Mg₂Sc₂Te₅ (space group C2/m, no. 12) / r2SCAN+rVV10 / crystal density 5.09 g/cm³ / E_compound − E_competing phases 5 meV atom⁻¹ / E_coh 3.98 eV per atom